DD-RSH-CAM run on hawleyite (CdS), Si interstitial defect (remark: a lower state may be missing; the guest may have taken a host atom's site; this method missed its lab check) finished: transition level (+4/+2) above Ev = 1.44 eV, transition level (+4/+2) below Ec = 1.24 eV, transition level (+2/0) above Ev = 2.32 eV, transition level (+2/0) below Ec = 0.36 eV
ωB97M-V//ωB97X-D3(BJ) run on gaseous Ta(NH2)4⁻, anion of: tetraamidotantalum (remark: the ion is at best metastable) finished: ground-state spin multiplicity (2S + 1) = 1
r2SCAN run on amorphous multicomponent oxide with In, Ga and Zn cations in a mole ratio of 5:1:6, Zn atom (bonded to 4 O; to 5 O without the defect; 2.00 Å from the defect) at an O vacancy (charge +2; the missing O was bonded to 2 In and 2 Zn; nearest metals Zn at 2.0 Å, Zn at 2.4 Å, In at 2.4 Å, In at 2.7 Å and Zn at 3.0 Å) (remark: such values missed their lab check; a learned potential made the glass; the sign means little, as η is near 1) finished: ⁶⁷Zn NQCC (C_Q) = 25.4 MHz, asymmetry parameter η of the electric field gradient tensor = 0.90
r2SCAN+rVV10 run on AlN(10-10) with all outermost Al and N atoms singly capped by F and H respectively, etch step *NH + HF(g) → F (on 1 Al) + *NH-H (HF splitting its H-F bond), in-plane cell area of 0.93 nm² (remark: the product has a lower form) finished: product N-H bond length (new bond) = 1.04 Å
r2SCAN-D4//ωB97X-D3(BJ) run on gas-phase dissociative ionization e⁻ + InMe2(OAc) → InMe(OAc) + CH3⁺ + 2 e⁻ (remark: not checked against measurements) finished: thermodynamic energy threshold E_thr at 0 K = 12.64 eV
rev-vdW-DF2 run on bare TiN(100) surface, ordered monolayer of the carboxylic acid C7H6O2 (R-COOH → RCOO* + ½ H2, R = phenyl), packing density 3.74 molecules/nm², 1 per supercell (remark: this kind of calculation missed its lab check) finished: z_max(molecules) − z_max(uncoated surface), excluding H atoms = 6.9 Å
ωB97X-D3(BJ) run on gaseous TaH4, name: tantalum tetrahydride finished: net atomic charge of tantalum in the Hirshfeld scheme = 0.59 e, Hirshfeld charge q(H) per atom = -0.15 e, Hirshfeld spin density on Ta = 0.94, unpaired spin population on each hydrogen from Hirshfeld analysis = 0.02
r2SCAN-D4//ωB97X-D3(BJ) run on the gas-phase dissociation RuF2(CO)4 → RuF2(CO)3 + CO (remark: not checked against measurements) finished: 0 K bond dissociation energy = 0.99 eV